Crystal  Symmetry  Functional  Remark  ΔE_mix vs. P-1 Zr6RuS and P-1 Hf6RuS [meV per atom]
hafnium zirconium ruthenium sulfide HfZr5RuS  P1, triclinic  HSE  doubtful: it includes the strain energy of another functional's geometry  -5.572